1. MnNiPtAl [I-4m2]: r2SCAN rigidity modulus 67.7 GPa, elastic modulus (E) 180 GPa, Poisson's ratio (μ) 0.33, density 10.4 g/cc, B 173 GPa, universal anisotropy index A^U 2.3
2. rhombohedral Na3Y3ZrS8 [R-3m]: r2SCAN+SOC valence-band spin-orbit splitting ΔSO 0.11 eV, valence-band spin splitting 0.00 meV, linear-in-k valence-band spin-splitting parameter 0.00 eV Å, conduction-band spin splitting 0.00 meV, conduction-band spin-splitting constant α 0.00 eV Å
3. CaScNi2P2 [P-3m1]: r2SCAN lightness (L*) 71, redness (a*) -6, b* 4, chroma in the CIE L*a*b* colour space 7
4. monoclinic Na2PbReCl8 [P2/m]: r2SCAN+rVV10 E_above_hull 79 meV per atom, E_coh 3.40 eV per atom, density 3.81 g/cc, ΔEf with SOC -1.380 eV per atom